Crystal & Space group & Functional & Formation energy [eV/atom] \\
\hline
ordered Ga0.2Sc0.8N & I4/m, #87 & DFT-PBEsol & -1.64 \\
NbSiC2 & P3m1, #156 & DFT-PBEsol & 0.13 \\
HfTiSe2Te2 & P2/m & MACE-MPA-0 (machine-learned potential) & -0.99 \\
CuAu-ordered Ga0.5Al0.5N & - & SevenNet-l3i5+D3(BJ) (machine-learned potential) & -1.07 \\